formula  space group  theory  remark  energy of mixing from Ag2BrCl3 and Ag2BrI3 in the Pm structure [meV/atom]
Ag2BrICl2  P1  HISS  doubtful: it includes the strain energy of another functional's geometry  -43.04